crystal; space group; method; result
BaSr3Ca8; Cm, No. 8; r2SCAN; "elastic constant (C44) 3.2 GPa; elastic constant (C55) 11.9 GPa; elastic constant (C66) 12.2 GPa; elastic constant (C15) -4.2 GPa; elastic constant (C25) 2.0 GPa; elastic constant (C35) 2.8 GPa"
Ba2YGeS5; Cmc21; r²SCAN+rVV10; "elastic constant (C11) 127 GPa; elastic constant (C12) 30.0 GPa; elastic constant (C13) 31.5 GPa; elastic constant (C22) 63.1 GPa; elastic constant (C23) 30.5 GPa; elastic constant (C33) 56.4 GPa"
double perovskite BaNdMn2O6; -; r²SCAN+U; "elastic constant (C11) 298 GPa; elastic constant (C12) 121 GPa; elastic constant (C13) 115 GPa; elastic constant (C33) 302 GPa; elastic constant (C44) 116 GPa; elastic constant (C66) 120 GPa"
Ti4Ni2Ga5; P2/m, No. 10; r2SCAN; elastic constant (C46) 5.0 GPa
La3CuAl3Sn2; P-62m; r2SCAN; "elastic constant (C11) 85.0 GPa; elastic constant (C12) 50.2 GPa; elastic constant (C13) 49.7 GPa; elastic constant (C33) 123 GPa; elastic constant (C44) 62.1 GPa"
Ba7Hf(BO3)6; R-3, No. 148; r2SCAN; "elastic constant (C11) 89.6 GPa; elastic constant (C12) 29.9 GPa; elastic constant (C13) 47.0 GPa; elastic constant (C33) 128 GPa; elastic constant (C44) 31.7 GPa; elastic constant (C14) -2.6 GPa"
RbS2IO8; C2/m, No. 12; r2SCAN; elastic constant (C46) -5.4 GPa
Rb2CuV2O4(PO4)2; P21/c, No. 14; r2SCAN; elastic constant (C46) 1.1 GPa
lithium disilicate; Ccc2, No. 37; r2SCAN; "elastic constant (C11) 127 GPa; elastic constant (C12) 67.5 GPa; elastic constant (C13) 39.7 GPa; elastic constant (C22) 179 GPa; elastic constant (C23) 41.1 GPa; elastic constant (C33) 150 GPa"
Cr2F7; Imma, No. 74; r²SCAN+U; "elastic constant (C44) 27.6 GPa; elastic constant (C55) 25.1 GPa; elastic constant (C66) 46.3 GPa"
Sr2MnZn2As2O2; I4/mmm, No. 139; r2SCAN; "elastic constant (C11) 144 GPa; elastic constant (C12) 89.9 GPa; elastic constant (C13) 34.0 GPa; elastic constant (C33) 91.8 GPa; elastic constant (C44) 45.0 GPa; elastic constant (C66) 58.2 GPa"
tungsten dinitride; Fd-3m, No. 227; r2SCAN; "elastic constant (C11) 160 GPa; elastic constant (C12) 117 GPa; elastic constant (C44) 33.7 GPa"